Zr2O (Pnnm, orthorhombic) by r2SCAN+rVV10 -> calculated energy gap 0.00 eV
MnFe5Ni4 (Pmmm, orthorhombic) by DFT (LDA) (remark: doubtful) -> calculated energy gap 0.00 eV
Ba2ScTiO6 (Fm-3m) by OFR2 -> calculated energy gap 0.00 eV
Nb4NiInC2 (P-6m2, hexagonal) by DFT-r2SCAN -> calculated energy gap 0.00 eV